First-principles data

ScSr2AsO6 (#225) was studied in r2SCAN, where its shear modulus equals 108 GPa and its Young's modulus equals 267 GPa.
Within r2SCAN, In3Zr (#139) is found to have a shear modulus of 55 GPa and a Young's modulus of 135 GPa.
Measurements on NiSi (Pnma) find a Young's modulus of 132 GPa (average in polycrystalline thin film). B20 nickel monosilicide (#198) was studied in r2SCAN, where its shear modulus equals 45 GPa and its Young's modulus equals 125 GPa.
Ni9O10 (P-1) was studied in r2SCAN+U, where its shear modulus equals 98 GPa and its Young's modulus equals 250 GPa.
Ru18Ni2Ti9B8 (#127) was studied in r2SCAN, where its shear modulus equals 132 GPa and its Young's modulus equals 339 GPa.
Within r2SCAN, PdLi2H2 (#139) is found to have a shear modulus of 33 GPa and a Young's modulus of 80 GPa.
Within r2SCAN+rVV10, PaRbSb2 (#166) is found to have a shear modulus of 17 GPa and a Young's modulus of 44 GPa.
Within r2SCAN, Re2Ta3Mg2Na (#123) is found to have a shear modulus of 40 GPa and a Young's modulus of 99 GPa.
Within r2SCAN, YZrWOs3 (P63mc) is found to have a shear modulus of 63 GPa and a Young's modulus of 172 GPa.
Os4Ta3Li (#166) was studied in r2SCAN, where its shear modulus equals 136 GPa and its Young's modulus equals 350 GPa.
Ir4Si3Te (#14) was studied in r2SCAN, where its shear modulus equals 43 GPa and its Young's modulus equals 105 GPa.
Mg2SnGe5Se12 (P312) was studied in r2SCAN, where its shear modulus equals 15 GPa and its Young's modulus equals 37 GPa.
NiRh2Bi6 (Pnnm) was studied in r2SCAN, where its shear modulus equals 37 GPa and its Young's modulus equals 96 GPa.
Be3Zn4Si3O12 (#218) was studied in r2SCAN, where its shear modulus equals 55 GPa and its Young's modulus equals 132 GPa.
Within r2SCAN, Nb4Ba2O7 (#123) is found to have a shear modulus of 83 GPa and a Young's modulus of 213 GPa.
Ir4GaZnTe4 (#164) was studied in r2SCAN, where its shear modulus equals 20 GPa and its Young's modulus equals 52 GPa.
MnCoC (P21/c) was studied in r2SCAN, where its shear modulus equals 82 GPa and its Young's modulus equals 216 GPa.
SrCo2O4 (Pnma) was studied in r2SCAN, where its shear modulus equals 113 GPa and its Young's modulus equals 284 GPa.
WMo2O6 (I4/m) was studied in r2SCAN+U, where its shear modulus equals 30 GPa and its Young's modulus equals 81 GPa.
NaCa2Mn2As3O12 (#142) was studied in r2SCAN+U, where its shear modulus equals 47 GPa and its Young's modulus equals 123 GPa.
AlIn3Rh4 (#10) was studied in r2SCAN, where its shear modulus equals 72 GPa and its Young's modulus equals 190 GPa.
Al8IrNi8Si2 (#160) was studied in r2SCAN, where its shear modulus equals 79 GPa and its Young's modulus equals 206 GPa.
Within r2SCAN+rVV10, AlCaSbTe (#186) is found to have a shear modulus of 22 GPa and a Young's modulus of 57 GPa.
Within r2SCAN+rVV10, Ni3Cs2Ge5 (#166) is found to have a shear modulus of 17 GPa and a Young's modulus of 42 GPa.